At the LDA on r2SCAN+rVV10 geometries level, a free-standing (111) film of 5 cation layers cut from polar orthorhombic (Pca21) Hf0.5Zr0.5O2 (polar axis c, Hf and Zr in alternate planes, with 3 NH3 taken up on each face per 45 Å² cell) (remark: not checked against measurements; sensitive to the arrangement of H) shows a vacuum level at the polarization's positive face minus that at its negative face of -1.21 eV. According to r2SCAN on r2SCAN+rVV10 geometries, a free-standing (101) film of 10 cation layers cut from polar orthorhombic (Pca21) HfO2 (polar axis c, bare) (remark: not checked against measurements; it may have no barrier to the lower form; only metastable) has a vacuum level at the polarization's positive face minus that at its negative face of -3.57 eV.